Calculated properties

Calculations on an O atom (neighbours Ga at 1.83 Å (which has 5 O), Zn at 1.90 Å (4 O), In at 2.12 Å (6 O)) in amorphous indium gallium zinc oxide with an atomic ratio of In:Ga:Zn = 3:1:2 (defect-free, quenched sample 4, 1 eV broadening, energy scale calibrated to ZnO's measured peak) with r²SCAN with half a core hole (remark: not checked against measurements; a learned potential made the glass) yield an O K-edge absorption cross section at the 1st of 3 peaks of 1.59 Mb, an O K-edge absorption cross section at the 2nd of 3 peaks of 0.73 Mb and an O K-edge absorption cross section at the 3rd of 3 peaks of 0.57 Mb.
Calculations on the reaction O-H* + MoCl5 → O-MoCl4* + HCl at a full inhibitor layer of 1,2,4-triazole (bound by triazole + OH* → C2H2N3* + H2O; 3.4 per nm²) on amorphous SiO2 with 4.1 OH per 100 Å² of surface (1.45 nm² cell, gas at 10 Pa) with transition-state theory on r²SCAN+rVV10 (remark: not checked against measurements; one patch of a glass that a learned potential made; the slab has a lower form; with estimated vibrations) yield a log10 of the prefactor of the reaction from the adsorbed state in s⁻¹ at 400 °C of 14.2 and a log10 of the surface reaction rate constant relative to the adsorbed state, k in s⁻¹, T = 400 °C of -12.7.
Calculations on SnNi2Lu6 in Immm (r2SCAN structure, axes a < b < c) with r²SCAN with spin–orbit coupling + Boltzmann transport with a constant mean free path (remark: not checked against measurements) yield a three-axis-averaged transverse orbital Δρ/ρ(0) at Bℓ = 100 T nm (ℓ the mean free path) of 3.4 %, a three-axis-averaged transverse orbital Δρ/ρ(0) at Bℓ = 1000 T nm (ℓ the mean free path) of 91 %, an orbital Δρ/ρ (B ∥ I, three-axis average, Bℓ = 100 T nm) of 1.2 % and an orbital Δρ/ρ (B ∥ I, three-axis average, Bℓ = 1000 T nm) of 22 %.
Calculations on the ligand-exchange pathway from TaBr5 + AlCl3 to TaBr4Cl + AlBrCl2 in the gas phase with ωB97X-D3(BJ) yield a new Ta–Cl bond length in the first product of 2.31 Å, a Mayer bond order between the newly bonded Ta and Cl atoms in the first product of 1.17, a q_Hirshfeld(Ta) in product 1 of 0.50 e, an interatomic distance R(Al-Br) of the newly created bond in the second product of 2.22 Å, a MBO of the newly formed Al–Br bond in product 2 of 1.27 and a q_Hirshfeld(Al) in product 2 of 0.51 e.
With r²SCAN with semicore states, we obtain for an O atom (bonded to 3 In and 1 Ga at 1.94 to 2.30 Å) in amorphous indium gallium zinc oxide with an atomic ratio of In:Ga:Zn = 3:1:1 (defect-free, quenched sample 2) (remark: such values missed their lab check; a learned potential made the glass) a ¹⁷O quadrupole coupling constant (C_Q) of 2.13 MHz.
With CCSD(T)//PBE0-D3(BJ), we obtain for the gas-phase reaction Rh(MeCp)(CO)2 + H2 → RhH(CO)2 + MeCpH (remark: not checked against measurements; the saddle lies below the separated products; oxidative addition wasn't searched) a single-step enthalpy barrier at 298 K from separated reactants of 161.0 kJ/mol.
Calculations on substitutional Mg on the Si site complexed with H at an interstitial site in β-silicon nitride in P6_3/m (charge 0, spin 1/2, about Cs symmetry, nucleus: Si with 4 N at 1.71 to 1.73 Å, 1.73 Å from the atom with the most spin) with DFT-HSE06 yield a local spin population from Voronoi analysis of 0.006 electrons, a site-projected net spin of s character (PAW sphere) of -0.003 electrons, an integrated p spin density inside the atomic PAW sphere of -0.006 electrons and a Nd↑ − Nd↓ in the atom's PAW sphere of 0.008 electrons.
Calculations on the gas-phase reaction TaO(NMe2)3 → TaO(NMe2)2 + NMe2 with PBE0-D3(BJ) yield a r(Ta-N), leaving ligand, reactant geometry of 1.986 Å, a sum of Wiberg-Mayer bond orders to the leaving ligand of 0.94, a relaxed force constant (1/compliance constant) of the scissile bond of 352 N/m, a Bader fragment charge of the leaving ligand before dissociation of -0.53 e and a vertical electronic dissociation energy (unrelaxed fragments) of 403 kJ/mol.
With optB88-vdW//rev-vdW-DF2, we obtain for SiH-covered Sc/Si-terminated ScSi(010) (c < a < b setting) (1.16 nm² cell) (remark: not checked against measurements) a ΔEf per adsorbate at 0.9 nm^-2 vs. SiH4(g) and H2(g), mean of -0.78 eV, a ΔEf per adsorbate at 3.4 nm^-2 vs. SiH4(g) and H2(g), mean of -0.60 eV, a ΔEf per adsorbate at 4.3 nm^-2 vs. SiH4(g) and H2(g), mean of -0.46 eV, a ΔEf per adsorbate at 6.9 nm^-2 vs. SiH4(g) and H2(g), mean of -0.31 eV, a ΔEf per adsorbate at 8.6 nm^-2 vs. SiH4(g) and H2(g), mean of -0.28 eV and a ΔEf per adsorbate at 10.3 nm^-2 vs. SiH4(g) and H2(g), mean of -0.22 eV.
Calculations on the initial uptake of bis(tert-butylimido)bis(dimethylamido)molybdenum after the inhibitor butanal (100 Pa; a full layer wherever it stays) on bare TiN(100) versus amorphous Al2O3 with 7.2 OH per nm² (precursor at 10 Pa) with transition-state theory on optB88-vdW//r²SCAN+rVV10 (no better than guessing on published processes) (remark: r2SCAN+rVV10 missed its lab check on sticking probabilities; first steps on ideal surfaces, not a film's selectivity; one patch of a glass that a learned potential made; the slab has a lower form; this approach missed its lab check on selectivity; uptake on Al2O3 is rough; uptake on TiN(100) is rough) yield a log10 of the uptake rate on TiN(100) over that on Al2O3 at 150 °C of -54.9, a log10 of the uptake rate on TiN(100) over that on Al2O3 at 250 °C of -46.5 and a log10 of the uptake rate on TiN(100) over that on Al2O3 at 350 °C of -40.7.
Calculations on interstitial C in 4H-SiC in P63mc (net spin 0 μB at charge +2 and 1 μB at charge +1) with DD-r²SCAN yield a double donor level (2+/+) above Ev of 1.08 eV and a double donor level (2+/+) below Ec of 2.43 eV.
Calculations on Al5Mo in R-3c (0.2 at.% excess Al) with r²SCAN + dilute-defect thermodynamics (remark: this method missed its lab check on diffusion in compounds) yield an effective diffusion activation energy, Al vacancy mechanism, c direction, 300 °C, including vacancy formation and migration of 1.84 eV and an Ea = E_f + Em for diffusion along [001] mediated by Mo antisite-vacancy pairs at 300 °C, effective value of 6.56 eV.